Computed values

Formula; Space group; System; Functional; Remark; Mg 2p core-level shift (CLS) referenced to the ideal bulk crystal [eV]
cubic MgO (magnesium oxide); Fm-3m, #225; Re incorporated on the Mg sublattice (ReMg), charge -1, atom: Mg with 6 O at 1.98 to 2.11 Å, 4.2 Å from the defect; HSE06 ΔSCF on r2SCAN geometries; "such values missed their lab check, which had only other elements; the frozen core may make Mg's shifts 10 to 20% too large"; -0.51